Computed values

According to rev-vdW-DF2, the CH3CH2CH2 adsorbate on the Al/Ru-terminated RuAl(110) facet has a shortest C–Ru bond length between adsorbate and surface of 2.22 angstrom, a shortest C–Al bond length between adsorbate and surface of 2.41 angstrom, a shortest H–Ru bond length between adsorbate and surface of 1.81 angstrom, a maximum C-H bond length within the adsorbate of 1.22 angstrom and a longest C-C bond length in the adsorbate of 1.53 angstrom.

At the rev-vdW-DF2 level, CH2* on O-precovered Ru(0001), 11.8 O nm⁻² (1.02 nm² cell) shows a shortest C–Ru bond length between adsorbate and surface of 2.06 angstrom and a maximum C-H bond length within the adsorbate of 1.12 angstrom.